According to HSE06, YH$_2$Cl [P6/mmm] has a calculated energy band gap of 1.18 eV. According to LDA, an isolated sheet of Pt$_2$SnO$_6$ has a calculated largest gap near E$_F$ of 1.690 eV and a calculated electronic gap between occupied and empty levels of 1.690 eV. At the HSE06 level, the (010) surface of Pt5PdGe2Si [Amm2] (5.7 Å film) shows a DOS within ~0.2 eV of E$_F$ of 0.365 states/eV per atom. According to HSE06, a V$_\text{W}$[0] center (site 1 of 2) in Co$_3$Ir$_3$W$_2$ [P$\bar{6}$m2] (supercell of 24 atoms) has a DOS within ~0.4 eV of E$_F$ of 0.341 states/eV per atom, a spin polarisation of the electronic states near the Fermi level of -1.15 %, a cell spin magnetic moment of 16.82 Bohr magnetons and a maximum site-projected spin moment of 2.012 Bohr magnetons. According to r²SCAN, Bi$_4$Pd$_5$Mg$_4$ [R3m] has a DOS within ~0.4 eV of E$_F$ of 0.342 states/eV per atom. At the SG4 level, a Pd$_\text{Ge}$ center in thortveitite-type scandium pyrogermanate [C2/m] (substitution level 1/6) (remark: doubtful: it includes the strain energy of another functional's geometry) shows an energy of substitution of 6.00 eV. According to r²SCAN, ordered CsK$_{0.5}$Na$_{0.5}$AuAs [Pm] has a hole effective mass (harmonic mean over directions) of 1.418 m0. According to r²SCAN+rVV10, a Ru$_\text{Fe}$ center in Fe$_2$Si$_3$ [P$\bar{3}$m1] (substitution level 1/18) has a DOS within ~0.4 eV of E$_F$ of 0.576 states/eV per atom. According to GGA-PBEsol, a Ga$_\text{Ge}$ center in Ni2In-type CoMnGe (substitution level 1/12) has an energy of substitution of 0.10 eV. At the r²SCAN+D3(BJ) level, an Y$_\text{Mg}$ center in antifluorite dimagnesium carbide (substitution level 1/32) (remark: doubtful: the moment doesn't fit the electron count, so bands are partly filled on this k-mesh) shows a cell spin magnetic moment of 0.778 Bohr magnetons and a maximum site-projected spin moment of 0.025 Bohr magnetons. At the r²SCAN level, the (010) surface of ScVO4 [P2/c] (15.6 Å film) shows an electron affinity of 5.52 eV. According to PET-OMat-S (machine-learned potential), Mo$_2$W$_3$Ta$_3$ [Immm] has a bulk modulus K of 243 GPa. According to LMBJ, a B$_\text{Si}$ center in magnesium orthosilicate (Mg$_2$SiO$_4$) [Cmc2$_1$] (substitution level 1/6) has a cell spin magnetic moment of 1 Bohr magnetons and a maximum site-projected spin moment of 0.715 Bohr magnetons. At the GGA-PBEsol level, the (100) WHfO$_4$ surface [P4/nmm] (film thickness 3.5 Å) shows an electron affinity of 3.58 eV. According to MACE-MPA-0 (machine-learned potential), the (110) Ru$_2$BaO$_8$ surface [C2/m] (film thickness 9.4 Å) has a surface energy σ of 0.01 J m-2. At the optB88-vdW level, a neutral Pd vacancy (11-fold site) in BaPd6Si4 [P-6m2] (33-atom cell) shows a DOS within ~0.4 eV of E$_F$ of 0.416 states/eV per atom. At the GGA-PBEsol level, a V$_\text{Pd}$[0] center in Pd$_2$LaMg$_{10}$ [P$\bar{1}$] (supercell of 26 atoms) (remark: doubtful: it relaxed to a cell whose proportions differ from the given one's by over 8%) shows a DOS within ~0.4 eV of E$_F$ of 0.556 states/eV per atom. According to r²SCAN, AlV$_3$Nb$_2$ [R$\bar{3}$m] has an a-axis lattice constant of 4.909 Å, a c of 13.13 Å, a calculated density of 6.647 g/cm3, an average distance from each atom to its closest neighbor of 2.624 Å and a mean nearest-neighbour (NN) distance of vanadium for a coordination number of 6 of 2.505 Å. According to HSE06, a S$_\text{O}$ center in NbLi$_8$O$_6$ [R$\bar{3}$] (4.17% S doping) (remark: doubtful: the cell isn't fully relaxed) has a DOS within ~0.4 eV of E$_F$ of 0.152 states/eV per atom. According to GGA-PBEsol, the (010) Y$_6$As$_5$Bi surface [C2/m] (film thickness 18.6 Å) has a DOS within ~0.2 eV of E$_F$ of 0.190 states/eV per atom. According to r²SCAN+rVV10, a Ru$_\text{Cu}$ center in dicopper oxide (Cu$_2$O) [Pn$\bar{3}$m] (substitution level 1/16) (remark: doubtful: it includes the strain energy of another functional's geometry) has an energy of substitution of 1.93 eV. At the HSE06 level, the (001) surface of Cs2PaF7 [C2/c] (13.9 Å film) (remark: doubtful: this method may have relaxed the cell to another structure than the given one) shows an electron affinity of 2.40 eV. According to GGA-PBEsol, a Hf$_\text{Gd}$ center in Ga$_4$NiGd [P2$_1$/m] (substitution level 1/4) has a DOS within ~0.4 eV of E$_F$ of 0.388 states/eV per atom, a spin polarisation of the electronic states near the Fermi level of -18.99 %, a cell spin magnetic moment of 20.96 Bohr magnetons and a maximum site-projected spin moment of 6.903 Bohr magnetons. At the r²SCAN level, the (001) CuPd$_2$Pt surface [Cmcm] (film thickness 7.6 Å) shows a workfunction of 5.25 eV. At the GGA-PBEsol level, a V$_\text{Ga}$[0] center (12-fold site) in Ga$_6$Ni$_4$Y [P$\bar{6}$m2] (33-atom supercell, elemental reference states) shows an E$_f$ of 2.04 eV. At the optPBE-vdW level, an Au$_\text{Cu}$[0] center in CuAu$_2$Pd$_5$ [Pbam] (32-atom supercell, elemental reference states) (remark: doubtful: it includes the strain energy of another functional's geometry) shows an E$_f$ of 0.41 eV. At the GGA-PBEsol level, Bi$_4$Mg$_2$EuSr [Cmcm] shows a net magnetization of 0.85 μB per atom. At the vdW-DF3-opt2 level, the (001) Al$_5$Ru$_6$Mo surface [Immm] (film thickness 12.7 Å) shows a workfunction of 4.92 eV. At the LDA level, an Ir$_\text{i}$[0] center in Ir$_4$ScSr$_2$Ge$_3$ [P$\bar{4}$m2] (supercell of 30 atoms) shows a DOS within ~0.4 eV of E$_F$ of 0.429 states/eV per atom. According to r²SCAN+D3(BJ), the (001) KAs surface [P2$_1$2$_1$2$_1$] (film thickness 17.3 Å) has a surface energy σ of 0.34 J m-2. According to rVV10, ZrTeS$_4$ [C2/m] has a hole effective mass (harmonic mean over directions) of 0.232 m0, a Voigt–Reuss–Hill shear modulus of 22.60 GPa, an E$_{VRH}$ of 56.07 GPa and a Poisson's ratio ν$_H$ in the Hill approximation of 0.241. At the HSE06 level, the (110) IrTa$_8$ surface [I4/mmm] (film thickness 13.7 Å) shows a workfunction of 4.95 eV.